1. monoclinic HfO2 in P21/c, Ca on Hf's site next to Si on Hf's site, charge -1, spin 1/2, about C1 symmetry, nucleus: O with 1 Si at 1.73 Å, 1 Hf at 2.24 Å and 1 Ca at 2.78 Å, with the most spin: DD-PBE0 on HSE06 geometries (remark: this charge is never the stable one) isotropic ¹⁷O hyperfine coupling a -67.7 MHz, axial ¹⁷O hyperfine coupling b (A∥ = a + 2b) -80.5 MHz, quadrupole coupling eQVzz/h of ¹⁷O 8.13 MHz, net spin on the atom (in its Voronoi cell) 0.492 electrons
2. MgZnO2 (Pmc21) with Ga on 6.25% of the Mg sites (1.3×10²¹ cm⁻³), ordered alloy, periodic array of neutral dopants, at the undoped r2SCAN lattice, no spin-orbit coupling: LAK on r2SCAN geometries (remark: not checked against measurements) Fermi level above the conduction band edge 1.068 eV
3. fluorinated α-Al2O3(0001), with 15.3 bridging F per nm², then modified (O replaced by 2 F: 0.7 per nm²), recoil ejection of AlF from the surface, one trajectory at a recoil energy of 13.75 eV, collective outward-normal kick to AlF including bridging ligands, 2 Al-O, 3 Al-F and 1 F-Al surface bonds, Al 3.50 Å below the highest atom, 1.37 nm² cell, 0 K, departing species defined as the kicked atoms and any ligands hanging on them, excluding any that split off: r2SCAN molecular dynamics (remark: may be off, as the trajectory didn't conserve energy well) greatest force pulling the departing fragment back 8.96 eV/Å, rise of the departing fragment at the greatest force 0.62 Å
4. amorphous Ga-Zn oxide (Ga:Zn = 2:1), Zn atom (bonded to 4 O at 1.93 to 2.00 Å), defect-free, quenched sample 3: HSE06 on r2SCAN geometries (remark: such values missed their lab check; a learned potential made the glass) quadrupole coupling C_Q of ⁶⁷Zn -12.1 MHz